HSE06 run on Ga3N2P in I-4m2 finished: minimum optical phonon frequency ω_min at the Γ point (imaginary modes negative) = 121.1 cm⁻¹
r2SCAN+D3(BJ) run on PGaO2S in P4mm finished: me* = 0.23 m_0